Calculated properties

Crystal & Space group & Functional & Result \\
\hline
In4SeS5 & No. 74 & r²SCAN & modulus of rigidity 23 GPa; Young's modulus 60 GPa \\
Zr2TaSi2 & P4/mbm & r²SCAN & crystal elongation from the Wulff construction 1; flatness of the minimum-surface-energy crystal shape 1.03; Wulff area ratio A_{hkl}/A_total for the dominant form 39 %; surface energy weighted by Wulff facet area fractions 2.315 J/m²; formation energy of a 5 nm nanoparticle -0.565 eV/atom; Wulff shape sphericity Ψ 0.96 \\